Formula & Space group & System & Method & Remark & Step energy per repeat unit along the edge [meV] & Step energy per unit length [meV/Å] \\
\hline
Co (cobalt metal) & Fm$\bar{3}$m & close-packed B-type step (triangular microfacet) on the (111) surface, vicinal model: unreconstructed (553), single-height steps, terrace width = 9.2 Å & r2SCAN+rVV10 on rescaled PBEsol geometries & this method missed its lab check & 434 & 175.0 \\